Simulation summary

At the MACE-MPA-0 (machine-learned potential) level, intermetallic W2Ru2CuNi3 (No. 69) shows an enthalpy of formation of 0.05 eV/atom.
According to hybrid DFT (HSE06), Ga3P2As (C2/m) has a calculated widest DOS gap near the Fermi level EF of 1.204 eV and a calculated energy separation between the highest filled and lowest empty states of 1.204 eV.
At the hybrid DFT (HSE06) level, neutral oxygen in an interstitial position in intermetallic Mo2Rh5Co (No. 38) (relative to the pure elements, supercell of 32 atoms) (remark: doubtful: it includes the strain energy of another functional's geometry) shows a defect formation enthalpy ΔHf of 0.66 eV.
According to mBEEF, RuCo2Al3 (P4/mmm) has a mean density of states in a window of roughly ±0.4 eV centred on EF of 0.387 states/eV per atom.